scandium monotelluride (ScTe) (space group P4/nmm), (110) surface, d_slab = 8.4 Å / r2SCAN+SOC / DOS within ~0.2 eV of EF: 0.491 states/eV per atom
Ag₂In(010) slab (space group Pnma), d_slab = 6.3 Å / r2SCAN (remark: doubtful) / DOS within ~0.2 eV of EF: 0.344 states/eV per atom
ZrPdGe(010) slab (space group P2₁/m), d_slab = 5.9 Å / v2-sregTM / DOS within ~0.2 eV of EF: 0.631 states/eV per atom
NbFe₃Ga₂(10-10) slab (space group P-3m1), d_slab = 7.1 Å / PBEsol / DOS within ~0.2 eV of EF: 0.920 states/eV per atom / electron spin polarization in an energy window around EF: -41.41 % / largest local spin magnetic moment μ_spin: 2.050 Bohr magnetons
HfTiSi (space group P4/nmm), (101) surface, 9.9 Å film / r2SCAN / DOS within ~0.2 eV of EF: 1.067 states/eV per atom
Au₃Ag (space group P6₃/mmc) / PBEsol / DOS within ~0.2 eV of EF: 0.325 states/eV per atom
Sc₇Co₂Se₂(010) slab (space group Imm2), d_slab = 6.9 Å / r2SCAN / DOS within ~0.2 eV of EF: 1.145 states/eV per atom
AuAsTe, (010) surface slab, ~8 Å thick, indexed on the ordered crystal's axes, outermost As replaced by P / PBEsol / DOS within ~0.2 eV of EF: 0.361 states/eV per atom